First-principles data

Calculations on an N atom (in Cl4H3N2Si2; bonded to 2 H and N; donating an H bond to N) of the adsorbed product of the step N-Si(SiCl3)Cl2* + N2H4 → N-Si(SiCl3)Cl(NHNH2)* + HCl (earlier: Si2Cl6 binds at N-H and loses Cl as HCl; SiCl3 = trichlorosilyl) on NH2- and NH-covered beta-phase Si3N4(0001) (6.0 and 6.0 per nm², respectively) (coverage 0.67 per nm²) with r²SCAN ΔSCF on r²SCAN+rVV10 geometries (remark: its lab check passed, but had no case like this; the product may have lower forms) yield a N 1s binding energy (referenced to the vacuum level of the adsorbate-free surface, calibrated to one measured line) of 404.30 eV, a nitrogen 1s core-electron binding energy shift (ΔCEBE) from the same level in the substrate of 3.88 eV, a ΔBE_initial(N 1s) vs. substrate peak of 2.57 eV and a final-state contribution to the N 1s core-level shift relative to the substrate peak of 1.31 eV.
With r²SCAN+rVV10, we obtain for an I atom (in H2ISi; bonded to Si, and to Al of the surface) of reacted SiH2I2 (split into H2ISi (on Al and N) and I (on Al)) on bare AlN(10-10) surface (coverage 1.08 per nm²) (remark: other products may be lower) an I-Si bond distance of 2.68 Å, an interatomic distance of the I-Al bond (adsorbate to substrate) of 2.66 Å and a height z (z = 0 at the top heavy atom of the adsorbate-free surface) of 2.5 Å.
Calculations on an O atom (bonded to 4 In and 1 Zn; 3.52 Å from the defect) at an O vacancy holding two H (charge 0; as two H on metals; the missing O was bonded to 2 In and 1 Zn; nearest metals Zn at 1.9 Å, In at 2.2 Å, In at 2.4 Å, Zn at 3.2 Å and In at 3.4 Å) in amorphous In-Zn oxide (In:Zn = 5:1) with r²SCAN (remark: not checked against measurements; a learned potential made the glass; the structure isn't a minimum in HSE06; with the core hole its sign may differ) yield an initial-state chemical shift of the O 1s binding energy from its mean in the defect-free film of 0.30 eV and an initial-state chemical shift of the O 1s XPS binding energy from the same atom's defect-free value of 0.12 eV.
With binary-encounter-Bethe (BEB) theory on G0W0 levels//ωB97X-D3(BJ), we obtain for gaseous 4-NCC6H4NH2 (name: 4-aminobenzonitrile) (remark: not checked against measurements) an electron collisional ionisation rate coefficient in a Maxwellian plasma with kT_e = 2 eV of 5.6e-16 m³/s, an electron collisional ionisation rate coefficient in a Maxwellian plasma with kT_e = 3 eV of 4.1e-15 m³/s, an electron collisional ionisation rate coefficient in a Maxwellian plasma with kT_e = 5 eV of 2.5e-14 m³/s and an electron collisional ionisation rate coefficient in a Maxwellian plasma with kT_e = 10 eV of 1.3e-13 m³/s.
Calculations on a C atom (bonded to 3 H, and to 3 Rh of the surface) of intact adsorbed CH3 on adsorbate-free Rh (111) facet (coverage 1.01 per nm²) with PBEsol ΔSCF on r²SCAN+rVV10 geometries yield a BE(C 1s) relative to the Fermi edge with single-line experimental calibration of 284.14 eV.
Calculations on an N atom (bonded to 2 C and Si, and to Pt of the surface; one of 2 alike) of intact adsorbed SiMe2(NMe2)2 on adsorbate-free Pt (111) facet (coverage 0.94 per nm²) with PBEsol ΔSCF on r²SCAN+rVV10 geometries (remark: not checked against measurements) yield a work-function-corrected N 1s BE shift (adsorbate-free surface Φ added) relative to N bonded to 2 C and Si in gas-phase Me2Si(NMe2)2 of 1.48 eV.
Calculations on Ag at the Mo(110)/Ti(0001) coincidence interface (one solute atom per 1.05 nm², matched at 15:14 surface cells, rotated by 0.4°, Ti strained by 1.4% and -0.6%) with GGA-PBEsol (remark: the same calculation in r2SCAN missed its lab check; an idealized interface, with no sites tried inside the Ti; the partner has distorted; a lower, rearranged form isn't counted) yield an effect of solute on work of separation, per solute atom, Rice-Wang (positive = cohesion-enhancing, negative = embrittling), Ti-side fracture surface carrying the solute of -1.36 eV.
Calculations on the gas-phase dissociation Rh(iPr-amd)(C2H4)⁺ → Rh(iPr-amd) + C2H4⁺ (iPr-amd: N,N'-diisopropylacetamidinato) with ωB97M-V//ωB97X-D3(BJ) (remark: not checked against measurements; a ground state's spin is unsure; spin-contaminated) yield a D(0 K) of 5.68 eV.
Calculations on Zn on Ru's site in amorphous Ru37Ta37N26 (mean over sites) with PBEsol on r²SCAN geometries (remark: not checked against measurements; a learned potential made the glass; only 1 site gave a value; sites were chosen for an easy hop of the host's atom) yield a solute–vacancy binding energy for an adjacent Ru vacancy (positive = attraction) of -0.24 eV.
Calculations on the exchange reaction Mo(C2H5)Cl3(g) + Zn(C2H5)2(g) → Mo(C2H5)2Cl2(g) + Zn(C2H5)Cl(g) with transition-state theory with Eckart tunneling on PW6B95-D3(BJ)//ωB97X-D3(BJ) (remark: not checked against measurements; overstated, as the saddle lies below the reactants) yield a decadic logarithm of the reaction rate constant in cm³ per molecule per second at 100 °C in the high-pressure limit of -16.9, a decadic logarithm of the reaction rate constant in cm³ per molecule per second at 200 °C in the high-pressure limit of -16.8, a decadic logarithm of the reaction rate constant in cm³ per molecule per second at 300 °C in the high-pressure limit of -16.8 and a decadic logarithm of the reaction rate constant in cm³ per molecule per second at 400 °C in the high-pressure limit of -16.7.
With r²SCAN with HSE06 band edges, we obtain for Co on the Zn site in MgZn3Se4 (P-43m, #215) (an ordered alloy) (remark: this method missed its lab check) a q_min (lowest stable charge state) of -1 e.
Calculations on a Ga atom (neighbours O at 1.82, 1.85 and 1.93 Å; nearest metal Ga at 2.61 Å; 3.27 Å from the defect) with the most spin in its sphere at an O vacancy holding one H (charge 0; as H on metal; the missing O was bonded to 3 Ga; nearest metals Ga at 1.5 Å, Ga at 2.0 Å, Ga at 3.0 Å, Ga at 3.2 Å and Ga at 3.3 Å) in amorphous Ga2O3 with r²SCAN (remark: a learned potential made the glass; this form is never the stable one in HSE06) yield a site-projected s spin magnetisation (PAW sphere) of 0.102 electrons, an on-site p spin magnetisation within the PAW radius of 0.096 electrons and a spin-up minus spin-down d occupation in the atom's PAW sphere of 0.015 electrons.
Calculations on Ag on the Zn site complexed with N on the O site in wurtzite zinc oxide (P63mc, #186) (charge +2, spin 1, about Cs symmetry, nucleus: N with 1 O at 1.26 Å, 1 Zn at 2.05 Å and 1 Ag at 2.13 Å, part of the defect and with the most spin) with HSE yield a principal component of A(¹⁴N) with the smallest absolute value of -13.1 MHz, a ¹⁴N HFC principal value Aii (second largest in magnitude) of 26.8 MHz, a principal ¹⁴N hyperfine coupling constant of largest magnitude of 46.8 MHz and a core-polarization correction to the ¹⁴N Fermi-contact hyperfine coupling of -32.1 MHz.
With transition-state theory on HSE06-D3(BJ)//r²SCAN+rVV10 with a CCSD(T) cluster correction, we obtain for the etch step (*O)3Si(CF3) + HCl(g) → (*O)3SiCl + CHF3(g) (HCl replacing CF3) on α-cristobalite SiO2(101) slab terminated by 4.9 single Si–OH groups per nm² of surface (1.63 nm² cell) (remark: r2SCAN+rVV10 missed its lab check on barriers) a log10(k/s⁻¹) for barrier crossing from the adsorbed state at 25 °C of -39.0, a log10(k/s⁻¹) for barrier crossing from the adsorbed state at 250 °C of -16.9 and a log10(k/s⁻¹) for barrier crossing from the adsorbed state at 600 °C of -5.2.
With ωB97X-D3(BJ), we obtain for the protonolysis reaction Pt(CH3)(NH2)(CO)2(g) + NH3(g) → Pt(NH2)2(CO)2(g) + CH4(g) a R_Pt–C (reacting bond in reactant 1) of 2.08 Å, a Mayer bond order of the first reactant's reacting platinum–carbon bond of 0.88, a q(Pt) (Hirshfeld, reactant 1) of 0.30 e, a d(H–N) of the reacting bond in the second reactant of 1.01 Å and a Mayer bond order of the reacting H-N bond in the second reactant of 1.00.
Calculations on an ordered monolayer of the amine C8H19N (R-NH2 → RNH2*, R = octyl) on bare Ag(111) (4.63 molecules per nm², 1 per cell) with optB88-vdW on rev-vdW-DF2 geometries (remark: not checked against measurements; noisy by about 0.05 eV) yield a Φ_bare of 4.78 eV.